low-density amorphous InGaZnO4 (5.53 g/cm³), Ga atom (neighbours O at 1.85, 1.89, 1.92 and 2.04 Å; H at 1.68 Å; nearest metal In at 2.98 Å; 1.68 Å from the defect) at an O vacancy holding one H (charge +1; as H on metal; the missing O was bonded to 3 In and 1 Ga; nearest metals Ga at 1.9 Å, In at 2.3 Å, In at 2.4 Å, In at 2.5 Å and In at 3.0 Å) by HSE06 ΔSCF on r²SCAN geometries (remark: not checked against measurements; a learned potential made the glass; without the cell's charged background, about 0.2 eV higher per unit of positive charge) => Ga 2p core-level binding energy shift relative to the Ga average in the defect-free film -0.21 eV
amorphous-phase Ga2O3, metal with a share of the trapped electrons at interstitial H (charge -1; with two electrons trapped on metals) by HSE06 ΔSCF on r²SCAN geometries (remark: not checked against measurements; a learned potential made the glass; without the cell's charged background, about 0.2 eV higher per unit of positive charge; most sites include a lasting rearrangement of the glass; most sites are probably less stable than at charge +1) => ΔEB(Ga 2p) relative to the Ga average in the defect-free film (mean of 29 sites where the atom is Ga) -0.60 eV, minimum Ga 2p core-level binding-energy shift over 29 Ga sites (relative to the Ga mean in the defect-free film) -1.34 eV, Ga 2p BE shift vs. the defect-free film's Ga mean (highest of 29 sites occupied by Ga) 0.09 eV, ΔEB(Ga 2p) relative to the Ga average in the defect-free film (mean of the 20 sites coordinated to 3 O) -0.62 eV, ΔEB(Ga 2p) relative to the Ga average in the defect-free film (mean of the 8 sites coordinated to 4 O) -0.63 eV